CdHg3S4 [P-43m] | PET-OMat-S (machine-learned potential) | volume: 27 Å3/atom